[HSE06] AgCd2GaTe4 (I-42m): theoretical energy band gap = 1.41 eV
[LDA] CrB-type BaPb: theoretical energy band gap = 0.00 eV